Calculated properties

MgO3Zn2 (Cm) | DFT-r2SCAN (remark: doubtful: it includes the strain energy of another functional's geometry) | energy relative to the Cmc21 ordering with 33% unlike pairs: -0.942 meV atom⁻¹